Crystal & Symmetry & Case & Functional & Substitution energy [eV] \\
\hline
Sn$_2$TiO$_4$ & No. 135 & Cd$_{\mathrm{Ti}}$, site fraction 1/4 & DFT (PBEsol) & 6.90 \\